Calculated properties

Task: estimate the r2SCAN result for PdCoV6 (Pm-3).
Answer: principal EFG component Vzz at the V site 2.56 ×10²¹ V/m², ηQ(V) 0.16, absolute value of eQV_zz/h at the vanadium nucleus 3.22 MHz, highest nuclear quadrupole resonance frequency of vanadium 0.689 MHz, principal EFG component Vzz at the Co site 0.00 ×10²¹ V/m² and principal EFG component Vzz at the Pd site 0.00 ×10²¹ V/m²

Q: What does r2SCAN give for AlPt5 (C2/m)?
A: The principal EFG component Vzz at the Al site is -1.47 ×10²¹ V/m², the ηQ(Al) is 0.15, the absolute value of eQV_zz/h at the aluminum nucleus is 5.19 MHz and the highest nuclear quadrupole resonance frequency of aluminum is 1.55 MHz.

Q: What does r2SCAN give for A15 trimolybdenum silicide?
A: The principal EFG component Vzz at the Mo site is 4.88 ×10²¹ V/m², the ηQ(Mo) is 0.00, the absolute value of eQV_zz/h at the molybdenum nucleus is 2.60 MHz, the highest nuclear quadrupole resonance frequency of molybdenum is 0.779 MHz and the principal EFG component Vzz at the Si site is 0.00 ×10²¹ V/m².

Task: estimate the r2SCAN+rVV10 result for C8H19N3O2SSn2 (P-1).
Answer: principal EFG component Vzz at the S site 22.1 ×10²¹ V/m², ηQ(S) 0.46, absolute value of eQV_zz/h at the sulfur nucleus 37.1 MHz and highest nuclear quadrupole resonance frequency of sulfur 19.2 MHz

Q: What does r2SCAN+U give for NaMnS2O8 (C2/m)?
A: The principal EFG component Vzz at the Na site is -1.09 ×10²¹ V/m², the ηQ(Na) is 0.39, the absolute value of eQV_zz/h at the sodium nucleus is 2.74 MHz, the highest nuclear quadrupole resonance frequency of sodium is 1.40 MHz, the principal EFG component Vzz at the Mn site is 6.22 ×10²¹ V/m² and the ηQ(Mn) is 0.07.

Q: What does r2SCAN give for In3Pd2La3 (C2/m)?
A: The principal EFG component Vzz at the Pd site is 18.0 ×10²¹ V/m², the ηQ(Pd) is 0.28, the absolute value of eQV_zz/h at the palladium nucleus is 287 MHz and the highest nuclear quadrupole resonance frequency of palladium is 85.0 MHz.

Task: estimate the r2SCAN result for ScInS2 (P63/mmc).
Answer: principal EFG component Vzz at the Sc site 0.159 ×10²¹ V/m², ηQ(Sc) 0.00, absolute value of eQV_zz/h at the scandium nucleus 0.846 MHz, highest nuclear quadrupole resonance frequency of scandium 0.181 MHz, principal EFG component Vzz at the In site -2.92 ×10²¹ V/m² and ηQ(In) 0.00

Task: estimate the r2SCAN+rVV10 result for Cd2UBa2As4 (C2/m).
Answer: principal EFG component Vzz at the Ba site -2.08 ×10²¹ V/m², ηQ(Ba) 0.21, absolute value of eQV_zz/h at the barium nucleus 11.9 MHz, highest nuclear quadrupole resonance frequency of barium 5.97 MHz, principal EFG component Vzz at the Cd site 4.77 ×10²¹ V/m² and ηQ(Cd) 0.21